First-principles data

Q: What does rev-vdW-DF2 give for the reaction Ir(PF3)3* → Ir(PF3)2* + PF3* on Si-terminated IrSi(011) (axes b < a < c) (remark: the saddle has no imaginary mode on a rigid slab)?
A: The d(Ir–P) at the transition state for the bond being cleaved is 3.07 Å, the q_ads(TS), net Bader charge is -0.64 e and the zero-point energy correction to the forward activation energy is -0.02 eV.